When the gas-phase dissociative ionization e⁻ + Al(iBu)3 → Al(iBu)2⁺ + iBu + 2 e⁻ is calculated with r²SCAN-D4//ωB97X-D3(BJ) (remark: not checked against measurements), the thermodynamic energy threshold E_thr at 0 K is 8.73 eV.